Computed values

low quartz (SiO2), Zr atom occupying a Si lattice site (Zr_{Si}), charge -1, spin 1/2, about C2 symmetry, nucleus: Si with 4 O at 1.60 to 1.62 Å, 4.96 Å from the atom with the most spin, mean of 2 alike | hybrid DFT (HSE06) (remark: a lower, rearranged state exists; the isotropic part lacks core polarization) | smallest-magnitude principal value of the ²⁹Si hyperfine tensor -4.71 MHz | ²⁹Si hyperfine parameter A2 (principal values ordered by magnitude) -4.83 MHz | ²⁹Si HF tensor principal value Aii (largest in magnitude) -5.43 MHz
BCl3 bound to hydroxylated bixbyite-phase In2O3(111), areal density of bridging OH 3.4/nm², adsorbed as the whole molecule, 0.56 per square nanometre | RPBE-D3//r2SCAN+rVV10 (remark: not checked against measurements) | E_ads (negative for stable adsorption) -1.90 eV
H interstitial near the interface of SiO2 and Si0.75Ge0.25(001) strained to Si, 6.8 Å into the Si0.75Ge0.25 from interface 2, bonded to 1 Ge + 1 Si at charge +1, bonded to 1 Si at charge -1, Fermi level at the VBM of Si0.75Ge0.25, against H2 molecules | hybrid DFT (HSE06) (remark: one site in one model; not checked against measurements) | formation energy of the +1 charge state 1.11 eV | formation energy of the 0 charge state 1.77 eV
zircon-type ZrSiO4, Gd atom occupying a Zr lattice site (Gd_{Zr}) | DD-RSH-CAM (remark: a lower state may be missing; a charge may not be stable; this method missed its lab check on levels) | ZPL of the conduction-band-to-defect transition (initial charge state 0) 6.57 eV | Franck-Condon shift dFC for capture of an electron by a center of charge 0 1.49 eV | ⟨ħω⟩ (e⁻ capture, initial q = 0) 77 meV | lower limit of the Huang-Rhys parameter for electron capture at q = 0 19.5 | classical nonradiative multiphonon (NMP) barrier for electron capture in charge state 0 4.32 eV | vertical emission energy for radiative electron capture by the 0 state 5.08 eV
SiHCl3* on Mo(111) | r2SCAN+rVV10//rev-vdW-DF2 (remark: the same calculation in rev-vdW-DF2 missed its lab check on binding energies; some starts fell apart, so it may be short-lived) | Gibbs free energy change on adsorption (harmonic) at 200 °C and 10 Pa 0.32 eV | Gibbs free energy change on adsorption (harmonic) at 300 °C and 10 Pa 0.55 eV | Gibbs free energy change on adsorption (harmonic) at 400 °C and 10 Pa 0.78 eV
the gas-phase reaction Sb(NH2)3 → Sb(NH2)2 + NH2 | ωB97M-V//PBE0-D3(BJ) (remark: not checked against measurements) | reaction enthalpy for bond cleavage at 298 K 288.6 kJ mol⁻¹ | reaction Gibbs free energy at 298 K and 1 bar 239 kJ mol⁻¹ | reaction Gibbs free energy at 500 K and 1 bar 206 kJ mol⁻¹ | reaction Gibbs free energy at 700 K and 1 bar 173 kJ mol⁻¹
clean (100)-oriented TiN surface, reaction [C4H10O3Si]H* + Ru(EtCp)2 → [C4H10O3Si]Ru(EtCp)* + EtCpH (Ru(EtCp)2 = bis(ethylcyclopentadienyl)ruthenium) at a full inhibitor layer of butyltrihydroxysilane (bound by Si(nBu)(OH)3 → SiC4H11O3* + ½ H2; 5.6 per nm²), less one molecule per cell,, 1.78 nm² surface unit cell, gas-phase pressure of 10 Pa | transition-state theory on optB88-vdW//r2SCAN+rVV10 (remark: not checked against measurements; from a constrained structure, not a true saddle; the final products' energy is unknown; with estimated vibrations) | log₁₀ of the net reaction rate per surface site (s⁻¹) at 150 °C, side reactions ignored -62.3 | log₁₀ of the net reaction rate per surface site (s⁻¹) at 250 °C, side reactions ignored -50.6 | log₁₀ of the net reaction rate per surface site (s⁻¹) at 350 °C, side reactions ignored -42.6
Cu2O(100) with 5.6 bridging OH per nm² (a model of copper's native oxide), reaction [C5H7O2]* + Ru(tmm)(CO)3 → [C5H7O2]Ru(tmm)(CO)2* + CO (Ru(tmm)(CO)3 = tricarbonyl(trimethylenemethane)ruthenium) at a full inhibitor layer of acetylacetone (enol) (bound by Hacac + OH* → C5H7O2* + H2O; 2.8 per nm²), less one molecule per cell,, 1.43 nm² cell | rev-vdW-DF2//r2SCAN+rVV10 (remark: not checked against measurements; the separated products may be too high) | overall reaction energy, separated reactants to separated products 1.24 eV
fluorinated (010)-oriented beta-phase Ga2O3, fluorine areal density 11.6×10¹⁴ cm⁻², reaction Ga(CO)* + 3 F* → Ga vacancy + GaF3(CO)(g) at a top Ga atom (originally bonded to 3 F and 2 O), surface area of 1.37 nm² per cell | rev-vdW-DF2//r2SCAN+rVV10 (remark: not checked against measurements; the surface is metastable, as it has a lower form) | desorption energy of the etching product 4.18 eV
HfO2 in the tetragonal P42/nmc phase with 18.8% cerium substitution on the cation sublattice, fully relaxed, single Hf26Ce6O64 SQS | hybrid DFT (HSE06) (remark: not checked against measurements; the tetragonal cell is distorted, and is tetragonal only on average) | shortest edge length of the pseudo-cubic unit cell 5.148 angstrom | intermediate edge length of the pseudocubic cell 5.149 angstrom | longest pseudocubic lattice constant 5.225 angstrom
wurtzite BeO (P63mc, No. 186), vacancy-mediated C diffusion on the O sublattice, path: the lowest for long-range travel within one plane, charge 0 | DFT (r2SCAN) (remark: not checked against measurements) | activation energy for migration 3.06 eV
Cr on Mo's site beside a vacancy of S in free-standing monolayer 2H-MoS2 | hybrid DFT (HSE06) (remark: such values missed their lab check) | charge-state transition level (+1/0) referenced to the VBM 0.17 eV | charge-state transition level (+1/0) under the CBM 2.05 eV | (+1/0) charge transition level relative to the vacuum level -6.21 eV | charge-state transition level (0/-1) referenced to the VBM 1.28 eV | charge-state transition level (0/-1) under the CBM 0.95 eV | (0/-1) charge transition level relative to the vacuum level -5.10 eV